DFT results

1. CoFe (space group Pm-3m), in tension along [100], other stresses relaxed: GGA-PBEsol interatomic distance for the most elongated Co–Co neighbor pair under 0% tensile strain 2.802 Å, interatomic distance for the most elongated Co–Co neighbor pair under 1% tensile strain 2.830 Å, interatomic distance for the most elongated Co–Co neighbor pair under 2.5% tensile strain 2.872 Å, interatomic distance for the most elongated Co–Co neighbor pair under 5% tensile strain 2.942 Å, interatomic distance for the most elongated Co–Co neighbor pair under 7.5% tensile strain 3.012 Å, interatomic distance for the most elongated Co–Co neighbor pair under 10% tensile strain 3.082 Å
2. CoAl (space group Pm-3m), under (110)[1-11] shear, all other stress components relaxed: r²SCAN (remark: run without spin, though a magnetic state lies lower at the highest stress) length of the most stretched Co–Co bond at 0% shear strain 2.820 Å, length of the most stretched Co–Co bond at 1.4% shear strain 2.839 Å, length of the most stretched Co–Co bond at 3.5% shear strain 2.870 Å, length of the most stretched Co–Co bond at 7% shear strain 2.928 Å, length of the most stretched Co–Co bond at 10.5% shear strain 2.991 Å, length of the most stretched Co–Co bond at 14% shear strain 3.057 Å